Computed values

1. HoPdSn (space group Pnma): DFT (r2SCAN) temperature coefficient of resistivity at 300 K 0.34 % per K, electrical resistivity at 77 K 7.8 uOhm cm, lowest 8 nm nanowire resistivity among the three axes at 300 K 44 uOhm cm, current-weighted electron mean free path at 300 K 5.9 nm, Drude scattering time τ at 300 K 8.9 fs, carrier thermal conductivity at 300 K according to the Wiedemann–Franz law 20 W m-1 K-1
2. yttrium nickel aluminum germanide Y$_3$NiAl$_3$Ge$_2$ (space group P$\bar{6}$2m): DFT (r2SCAN) temperature coefficient of resistivity at 300 K 0.37 % per K, electrical resistivity at 77 K 5.9 uOhm cm, lowest 8 nm nanowire resistivity among the three axes at 300 K 61 uOhm cm, current-weighted electron mean free path at 300 K 5.8 nm, Drude scattering time τ at 300 K 10 fs, carrier thermal conductivity at 300 K according to the Wiedemann–Franz law 16 W m-1 K-1
3. titanium germanide Ti$_6$Ge$_5$ (space group Ibam): DFT (r2SCAN) temperature coefficient of resistivity at 300 K 0.37 % per K, electrical resistivity at 77 K 23 uOhm cm, lowest 8 nm nanowire resistivity among the three axes at 300 K 98 uOhm cm, current-weighted electron mean free path at 300 K 1.5 nm, Drude scattering time τ at 300 K 6.7 fs, carrier thermal conductivity at 300 K according to the Wiedemann–Franz law 4.2 W m-1 K-1
4. strontium nickel copper antimonide Sr$_2$NiCuSb$_2$ (space group P$\bar{6}$m2): DFT (r2SCAN) temperature coefficient of resistivity at 300 K 0.35 % per K, electrical resistivity at 77 K 4.3 uOhm cm, lowest 8 nm nanowire resistivity among the three axes at 300 K 29 uOhm cm, current-weighted electron mean free path at 300 K 11 nm, Drude scattering time τ at 300 K 21 fs, carrier thermal conductivity at 300 K according to the Wiedemann–Franz law 30 W m-1 K-1
5. ZrSi2-type hafnium disilicide: DFT (r2SCAN) temperature coefficient of resistivity at 300 K 0.40 % per K, electrical resistivity at 77 K 1.8 uOhm cm, lowest 8 nm nanowire resistivity among the three axes at 300 K 30 uOhm cm, current-weighted electron mean free path at 300 K 14 nm, Drude scattering time τ at 300 K 19 fs, carrier thermal conductivity at 300 K according to the Wiedemann–Franz law 44 W m-1 K-1
6. Y-Ni-Al compound YNi$_2$Al$_3$ (space group P6/mmm): DFT (r2SCAN) temperature coefficient of resistivity at 300 K 0.38 % per K, electrical resistivity at 77 K 1.8 uOhm cm, lowest 8 nm nanowire resistivity among the three axes at 300 K 19 uOhm cm, current-weighted electron mean free path at 300 K 13 nm, Drude scattering time τ at 300 K 21 fs, carrier thermal conductivity at 300 K according to the Wiedemann–Franz law 50 W m-1 K-1
7. hcp metallic silver (space group P6$_3$/mmc): DFT (r2SCAN) temperature coefficient of resistivity at 300 K 0.35 % per K, electrical resistivity at 77 K 0.38 uOhm cm, lowest 8 nm nanowire resistivity among the three axes at 300 K 9.5 uOhm cm, current-weighted electron mean free path at 300 K 45 nm, Drude scattering time τ at 300 K 29 fs, carrier thermal conductivity at 300 K according to the Wiedemann–Franz law 380 W m-1 K-1
8. yttrium tantalum boride YTaB$_4$ (space group P6/mmm): DFT (r2SCAN) temperature coefficient of resistivity at 300 K 0.50 % per K, electrical resistivity at 77 K 0.62 uOhm cm, lowest 8 nm nanowire resistivity among the three axes at 300 K 22 uOhm cm, current-weighted electron mean free path at 300 K 24 nm, Drude scattering time τ at 300 K 27 fs, carrier thermal conductivity at 300 K according to the Wiedemann–Franz law 89 W m-1 K-1
9. SrHg2In2 (space group I4/mmm): PBEsol + spin-orbit coupling temperature coefficient of resistivity at 300 K 0.34 % per K, electrical resistivity at 77 K 4.6 uOhm cm, lowest 8 nm nanowire resistivity among the three axes at 300 K 32 uOhm cm, current-weighted electron mean free path at 300 K 8.0 nm, Drude scattering time τ at 300 K 8.7 fs, carrier thermal conductivity at 300 K according to the Wiedemann–Franz law 36 W m-1 K-1
10. NiCu3 (space group Pmmm): DFT (r2SCAN) temperature coefficient of resistivity at 300 K 0.37 % per K, electrical resistivity at 77 K 0.36 uOhm cm, lowest 8 nm nanowire resistivity among the three axes at 300 K 12 uOhm cm, current-weighted electron mean free path at 300 K 31 nm, Drude scattering time τ at 300 K 46 fs, carrier thermal conductivity at 300 K according to the Wiedemann–Franz law 250 W m-1 K-1
11. lanthanum palladium silicide LaPdSi (space group I4$_1$md): DFT (r2SCAN) temperature coefficient of resistivity at 300 K 0.36 % per K, electrical resistivity at 77 K 14 uOhm cm, lowest 8 nm nanowire resistivity among the three axes at 300 K 88 uOhm cm, current-weighted electron mean free path at 300 K 3.1 nm, Drude scattering time τ at 300 K 6.2 fs, carrier thermal conductivity at 300 K according to the Wiedemann–Franz law 8.9 W m-1 K-1
12. tetratin triphosphide (space group R$\bar{3}$m): PBEsol + spin-orbit coupling temperature coefficient of resistivity at 300 K 0.37 % per K, electrical resistivity at 77 K 2.7 uOhm cm, lowest 8 nm nanowire resistivity among the three axes at 300 K 30 uOhm cm, current-weighted electron mean free path at 300 K 10 nm, Drude scattering time τ at 300 K 11 fs, carrier thermal conductivity at 300 K according to the Wiedemann–Franz law 39 W m-1 K-1
13. TiGeSi (space group C2/c): DFT (r2SCAN) temperature coefficient of resistivity at 300 K 0.40 % per K, electrical resistivity at 77 K 1.3 uOhm cm, lowest 8 nm nanowire resistivity among the three axes at 300 K 26 uOhm cm, current-weighted electron mean free path at 300 K 11 nm, Drude scattering time τ at 300 K 14 fs, carrier thermal conductivity at 300 K according to the Wiedemann–Franz law 55 W m-1 K-1
14. SrMgIr2Si (space group P4/nmm): PBEsol + spin-orbit coupling temperature coefficient of resistivity at 300 K 0.37 % per K, electrical resistivity at 77 K 2.9 uOhm cm, lowest 8 nm nanowire resistivity among the three axes at 300 K 24 uOhm cm, current-weighted electron mean free path at 300 K 16 nm, Drude scattering time τ at 300 K 28 fs, carrier thermal conductivity at 300 K according to the Wiedemann–Franz law 40 W m-1 K-1
15. Ti-Ni-Ir compound TiNiIr (space group P6$_3$/mmc): DFT (r2SCAN) temperature coefficient of resistivity at 300 K 0.37 % per K, electrical resistivity at 77 K 3.4 uOhm cm, lowest 8 nm nanowire resistivity among the three axes at 300 K 31 uOhm cm, current-weighted electron mean free path at 300 K 5.2 nm, Drude scattering time τ at 300 K 11 fs, carrier thermal conductivity at 300 K according to the Wiedemann–Franz law 30 W m-1 K-1
16. Hf3Rh2In3 (space group P-62m): DFT (r2SCAN) temperature coefficient of resistivity at 300 K 0.35 % per K, electrical resistivity at 77 K 5.3 uOhm cm, lowest 8 nm nanowire resistivity among the three axes at 300 K 20 uOhm cm, current-weighted electron mean free path at 300 K 7.6 nm, Drude scattering time τ at 300 K 13 fs, carrier thermal conductivity at 300 K according to the Wiedemann–Franz law 26 W m-1 K-1